(2×1) Si(100) with F on every dimer atom, one each, etch step F2(g) → F (on a further Si) + F (on its neighbour Ge and a further Si), with the surface's Ge-Si parted (the first reaction of F2 near the Si-Ge back bond of (*Ge)2SiF2; once the site has reacted with 1 F2; Ge in place of two of the site's Si neighbours), 1.18 nm² cell by transition-state theory on RPBE//r²SCAN+rVV10 (remark: r2SCAN+rVV10 missed its lab check on barriers; another bond may react more easily; the saddle may be that of another motion) -> log10 r (r in s⁻¹ per free site) from the gas phase at 1 Torr, 25 °C -1.8, log10 r (r in s⁻¹ per free site) from the gas phase at 1 Torr, 250 °C 0.4, log10 r (r in s⁻¹ per free site) from the gas phase at 1 Torr, 600 °C 1.8